Calculated properties

We ran r²SCAN on a neutral Zn vacancy (site 1 of 4) in Hg2Zn4S3Se3 (space group P1) (24-atom cell) (remark: doubtful: the moment doesn't fit the electron count, so bands are partly filled on this k-mesh) and found that its calculated largest eigenvalue gap in the neighborhood of the Fermi level is 1.075 eV and its calculated energy gap between occupied and unoccupied states is 0.000 eV.
When aluminum substituting for palladium in cubic PdSe2 (1/8 substitution) is calculated with DFT-LDA (remark: doubtful: it includes the strain energy of another functional's geometry), the ΔE_sub is -0.47 eV.
When TiCu5Ag3 (space group Imm2) is calculated with r²SCAN, the mass per unit volume is 9.033 g cm⁻³, the average nearest-neighbor distance ⟨d_NN⟩ is 2.575 Å, the cell parameter a is 3.379 Å, the unit-cell parameter b is 8.501 Å, the c lattice constant is 8.823 Å and the average bond length from Cu to its 12 closest atoms is 2.718 Å.
We ran mTASK on the (100) surface of In4GaAs2Sb3 (space group Imm2) (4.4 Å film) and found that its calculated bandgap energy is 1.60 eV.
When the (110) surface plane of cadmium oxide (CdO) (space group No. 87) (12.8 Å thin film) is calculated with HSE, the E_vac − E_VBM is 6.18 eV.
We ran GGA-PBEsol on Ta5Pd (space group P-1) and found that its incompressibility is 215 GPa.
We ran r²SCAN on indium substituting for hafnium in strontium hafnium oxide (SrHfO3) (space group No. 62) (1/8 substitution) (remark: doubtful) and found that its ΔE_sub is 8.35 eV.
When silicon substituting for germanium in barium palladium germanide (BaPd3Ge) (space group No. 74) (1/6 substitution) is calculated with r²SCAN, the cell parameter a is 5.787 Å, the unit-cell parameter b is 9.382 Å, the c lattice constant is 7.977 Å, the average bond length at the dopant site (6 nearest neighbors) is 2.432 Å and the ΔV_atom/V_atom is -0.616 %.
When a neutral Cs-on-Rb antisite (site 2 of 2) in CsRb2YI6 (space group R3) (30-atom cell, from the pure elements) is calculated with MACE-MPA-0 (machine-learned potential), the ΔE_f is -0.17 eV.
When a (111) film of La6CSb2 (about 12 Å thick (on the ordered crystal's own axes), with Gd for the outermost La) is calculated with r²SCAN, the density of electronic states g(E) within roughly 0.2 eV on either side of the Fermi level is 0.743 states/eV per atom, the electron spin polarization in an energy window around E_F is 23.96 % and the largest on-site spin moment is 7.067 μ_B.
We ran r²SCAN+SOC on titanium iridium germanide (TiIrGe) (space group No. 187) and found that its cell volume per atom is 15.0 Å^3/atom.
We ran r²SCAN on the (001) surface plane of manganese zirconium sulfide (MnZrS3) (space group No. 11) (14.4 Å thin film) and found that its calculated bandgap energy is 0.33 eV.
When hydrogen substituting for oxygen (site 4 of 4) in Ba2ZnSi2O7 (space group No. 15) (1/14 substitution) is calculated with r²SCAN+D3(BJ), the ΔE_sub is 6.34 eV.
We ran r²SCAN on intermetallic MnCo3Al4 (space group No. 123) (remark: doubtful) and found that its density of electronic states g(E) within roughly 0.4 eV on either side of the Fermi level is 0.352 states/eV per atom, its electron spin polarization in an energy window around E_F is -15.54 % and its largest on-site spin moment is 2.809 μ_B.
When aluminum indium gallium oxide (AlInGa2O6) (space group No. 144) is calculated with HSEsol, the onset energy of strong light absorption (abs. coeff. 10/μm) is 5.129 eV, the R(589 nm) is 6.793 %, the refractive index at a wavelength of 589 nm is 1.705, the extinction coefficient at 589 nm is 0.000, the refractive index at a wavelength of 193 nm is 1.895 and the extinction coefficient at 193 nm is 0.405.
When the (100) surface of Hf2Al (space group I4/mcm) (10.1 Å film) is calculated with HSE, the work function is 3.20 eV.